| Crystal | System | Functional | Remark | Result |
|---|---|---|---|---|
| a-ZrO2 | cerium substitutional on zirconium (CeZr) | HSE06 | this method failed its lab check; a learned potential made the glass | standard deviation over sites of the transition level above valence band (0/-1) 0.25 eV |
| a-SiO2 | selenium substitutional on oxygen (SeO) | HSE06 | this method failed its lab check; a learned potential made the glass; HSE06 spreads holes too much in silica | standard deviation over sites of the transition level above valence band (+2/+1) 0.46 eV; standard deviation over sites of the transition level above valence band (+1/0) 0.15 eV |
| a-HfSiO4 | aluminum interstitial (Al(i)) | HSE06 | this method failed its lab check; a learned potential made the glass | standard deviation over sites of the transition level above valence band (+3/+2) 0.40 eV; standard deviation over sites of the transition level above valence band (+2/+1) 0.31 eV; standard deviation over sites of the transition level above valence band (+3/+1) 0.27 eV |
| a-Al2O3 | gallium substitutional on aluminum (GaAl) | HSE06 | this method failed its lab check; a learned potential made the glass | standard deviation over sites of the transition level above valence band (+1/0) 0.17 eV; standard deviation over sites of the transition level above valence band (-1/-2) 0.46 eV; standard deviation over sites of the transition level above valence band (0/-2) 0.40 eV |